{"formula": "tetragonal (P42/nmc) ZrO2 with Si on 6.25% of the cation sites and uncompensated vacancies on 3.12% of the O sites", "case": "stress-free, one quasi-random Zr30Si2O62 cell", "xc": "DFT (r2SCAN)", "remark": "not checked against measurements", "ε∞ (mean)": 5.35}